Calculated properties

(001) Ti<sub>2</sub>VSi<sub>6</sub> surface [C222, no. 21], 19.4 Å film
functional: DFT (LDA)
WF: 4.0 eV

NaZr<sub>2</sub>TiF<sub>11</sub> [C2/m, no. 12], Cl substituting for F (ClF) (site 1 of 5), 1 in 22
functional: DFT-PBEsol
DOS within ~0.4 eV of E<sub>F</sub>: 0.328 states/eV per atom
near-E<sub>F</sub> spin polarization: 80.74 %
net spin magnetization integrated over the cell: 4 μB
largest local spin magnetic moment μ<sub>spin</sub>: 1.265 μB

CsMnO<sub>6</sub>At [P312, no. 149], neutral O vacancy (VO), 27-atom cell
functional: DFT-HSE06
theoretical maximum gap around the Fermi energy: 1.782 eV
theoretical energy separation between the highest filled and lowest empty states: 1.782 eV
net spin magnetization integrated over the cell: 7 μB
largest local spin magnetic moment μ<sub>spin</sub>: 2.905 μB

B2 RuAl, Pd substituting for Al (PdAl), 1 in 16
functional: MS0
DOS within ~0.4 eV of E<sub>F</sub>: 0.750 states/eV per atom

chalcopyrite ZnSiAs<sub>2</sub>
functional: PBEsol+SOC
theoretical maximum gap around the Fermi energy: 0.986 eV
theoretical energy separation between the highest filled and lowest empty states: 0.986 eV
lab value: band gap = 1.7 eV (chalcopyrite, 298 K)

AlPSiS [P3m1], sheet, 2 layers
functional: rVV10
theoretical smallest direct gap: 1.700 eV

SrMgZnGa<sub>2</sub> [I-4m2, no. 119]
functional: PBEsol+D3(BJ)
DOS within ~0.4 eV of E<sub>F</sub>: 0.406 states/eV per atom

MgCd<sub>4</sub>S<sub>3</sub>Se<sub>2</sub> [P1, no. 1], neutral Se vacancy (VSe) (next to 3 Cd and 1 Mg), 30-atom cell
functional: r2SCAN0
theoretical maximum gap around the Fermi energy: 3.063 eV
theoretical energy separation between the highest filled and lowest empty states: 3.063 eV